## wurtzite GaN (space group P63mc), Fe on Ga's site next to interstitial Be, charge 0, Cs symmetry
RPBE at r2SCAN's lattice results
mean distance from Be to 2 N neighbours (for the defect's Be): 1.623 Å